{"compound": "CH3OH* → CH2OH* + H* on Mo(321) precovered with 3.6 N(CH3)2/nm²", "system": "lateral cell area: 1.11 nm²", "method": "r2SCAN+rVV10//rev-vdW-DF2", "remark": "the same calculation in rev-vdW-DF2 missed its lab check on clean surfaces' barriers", "E_a from the adsorbed reactant [eV]": 0.88, "reverse barrier referenced to the products adsorbed separately [eV]": 1.26, "transition-state energy referenced to the vapour-phase reactant [eV]": 0.37, "ΔΔE_TS (covered − clean, each vs. gas phase) [eV]": 0.88}
{"compound": "the reaction CH3Cl* → CH3* + Cl* on Rh(100)", "method": "RPBE//rev-vdW-DF2", "E_a from the adsorbed reactant [eV]": 0.88, "transition-state energy referenced to the vapour-phase reactant [eV]": 0.87}
{"compound": "reaction CH3OH* → CH3* + OH* on Ru(10-15) precovered with 2.4 Me-amd per nm²", "system": "1.69 nm² cell, Me-amd: N,N'-dimethylacetamidinate", "method": "optB88-vdW//rev-vdW-DF2", "remark": "the same calculation in rev-vdW-DF2 missed its lab check on clean surfaces' barriers", "E_a from the adsorbed reactant [eV]": 1.45, "reverse barrier referenced to the products adsorbed separately [eV]": 2.13, "transition-state energy referenced to the vapour-phase reactant [eV]": 0.67}
{"compound": "reaction Hf(cyclo[CCHCHCHCH])(Cp)* → Hf(Cp)* + cyclo[CCHCHCHCH]* on Si-terminated HfSi(210) (axes b < c < a)", "method": "r2SCAN+rVV10//rev-vdW-DF2", "remark": "the same calculation in rev-vdW-DF2 missed its lab check", "E_a from the adsorbed reactant [eV]": 1.05}
{"compound": "reaction TaF* → Ta* + F* on Si-terminated TaSi2(10-12) precovered with 2.6 SiCl per nm²", "system": "lateral cell area: 1.53 nm²", "method": "RPBE//rev-vdW-DF2", "E_a from the adsorbed reactant [eV]": 1.69, "reverse barrier referenced to the products adsorbed separately [eV]": 0.28, "ΔΔE_TS (covered − clean, each vs. gas phase) [eV]": -0.01}
{"compound": "reaction Al(Me-amd)(C2H5)2* → Al(Me-amd)(C2H5)* + C2H5* on Al/Cu-terminated θ-CuAl2(101)", "system": "Me-amd: N,N'-dimethylacetamidinate", "method": "RPBE//rev-vdW-DF2", "remark": "the reactant is unbound in this method, so this means little", "E_a from the adsorbed reactant [eV]": 0.29}
{"compound": "the reaction CH3N(CH2)CH3* → CH3N(CH)CH3* + H* on Al/Ru-terminated RuAl(110)", "method": "r2SCAN+rVV10//rev-vdW-DF2", "remark": "the same calculation in rev-vdW-DF2 missed its lab check; the slab's lower magnetic state isn't used", "E_a from the adsorbed reactant [eV]": 0.22}
{"compound": "CH3C(CH2)(CH3)NH2(a) → CH3C(CH)(CH3)NH2(a) + H(a) on the Co(0001) facet", "method": "RPBE//rev-vdW-DF2", "E_a from the adsorbed reactant [eV]": 0.52}
{"compound": "Ir(100) surface reaction Ir(cod)* → Ir(cyclo[CH2CH2CHCHCH2CHCHCH])* + H*", "system": "cod: 1,5-cyclooctadiene", "method": "rev-vdW-DF2", "remark": "this method missed its lab check", "E_a from the adsorbed reactant [eV]": 0.97}
{"compound": "the reaction Al(C2H5)F2* → AlF2* + C2H5* on Al-terminated D023-ZrAl3(110)", "method": "optB88-vdW//rev-vdW-DF2", "remark": "the same calculation in rev-vdW-DF2 missed its lab check", "E_a from the adsorbed reactant [eV]": 0.51, "transition-state energy referenced to the vapour-phase reactant [eV]": -1.59}
{"compound": "reaction SiCH3* → CH3* + Si* on Si/Ti-terminated C54-TiSi2(131) (axes a < b < c)", "method": "RPBE//rev-vdW-DF2", "E_a from the adsorbed reactant [eV]": 0.71}
{"compound": "dissociation of adsorbed SiBr3CH3 into adsorbed SiBr2CH3 and Br on Mo/Si-terminated tetragonal MoSi2(110)", "method": "rev-vdW-DF2", "remark": "this method missed its lab check; further bonds break past the saddle", "E_a from the adsorbed reactant [eV]": 0.36, "transition-state energy referenced to the vapour-phase reactant [eV]": -1.93}
{"compound": "surface reaction SiH3N(CH3)2* → N(CH3)2* + SiH3* on NiSi(111) (Ni/Si termination) precovered with 0.6 iPr-dad/nm²", "system": "1.54 nm² cell, iPr-dad: 1,4-diisopropyl-1,4-diazabutadiene", "method": "rev-vdW-DF2", "remark": "this method missed its lab check on clean surfaces' barriers; an adsorbed state may be short-lived", "E_a from the adsorbed reactant [eV]": 0.01}
{"compound": "CH3N* → CH3* + N* on the Al-terminated NiAl(100) surface", "method": "RPBE//rev-vdW-DF2", "E_a from the adsorbed reactant [eV]": 1.74}
{"compound": "the reaction SiH2I2* → SiH2I* + I* on Si-terminated NbSi2(10-12) precovered with 7.8 CH3O per nm²", "system": "1.53 nm² cell", "method": "optB88-vdW//rev-vdW-DF2", "remark": "the same calculation in rev-vdW-DF2 missed its lab check on clean surfaces' barriers; the surface itself rearranges; it may split as it lands; the saddle has no imaginary mode on a rigid slab; the layer rearranges into a higher form than its reference, and a lower one may exist", "E_a from the adsorbed reactant [eV]": 2.91}
{"compound": "the reaction SiCl4* → SiCl3* + Cl* on Si-terminated PtSi(011) (axes b < a < c) precovered with 5.1 Cl per nm²", "system": "1.58 nm² cell", "method": "RPBE//rev-vdW-DF2", "remark": "the barrier may be too high, as the path starts above the reactants' lowest state; the layer rearranges into a higher form than its reference, and a lower one may exist; the reactant is unbound in this method, so this means little", "E_a from the adsorbed reactant [eV]": 3.13}
{"compound": "the reaction Ta(HN(CH3)2)(N(CH3)2)2(NH)* → Ta(N(CH3)2)2(NH)* + HN(CH3)2* on N-terminated ε-TaN(10-11)", "method": "r2SCAN+rVV10//rev-vdW-DF2", "remark": "the same calculation in rev-vdW-DF2 missed its lab check", "E_a from the adsorbed reactant [eV]": 0.46}
{"compound": "TiI3–I bond-breaking step TiI4* → TiI3* + I* on Al-terminated Al3Ti(110) with 3.6 CH3CH(CH2)CH3 nm⁻² preadsorbed", "system": "lateral cell area: 1.4 nm²", "method": "RPBE//rev-vdW-DF2", "remark": "it may split as it lands; the reactant is unbound in this method, so this means little", "E_a from the adsorbed reactant [eV]": 1.19}
{"compound": "the reaction CH2N(CH2)CH2* → CH2NCH2* + CH2* on Al/Cu-terminated η2-CuAl(001) (axes b < c < a)", "method": "optB88-vdW//rev-vdW-DF2", "remark": "the same calculation in rev-vdW-DF2 missed its lab check; a much lower path may exist", "E_a from the adsorbed reactant [eV]": 1.58}
{"compound": "reaction Ni(CH3C(O)CHC(CH2)O)(acac)* → Ni(acac)* + CH3C(O)CHC(CH2)O* on Al-terminated Ni2Al3(10-11)", "system": "acac: acetylacetonate", "method": "r2SCAN+rVV10//rev-vdW-DF2", "remark": "the same calculation in rev-vdW-DF2 missed its lab check; the barrier may be far too high, as the path may not begin at the reactant's lowest pose", "E_a from the adsorbed reactant [eV]": 1.12}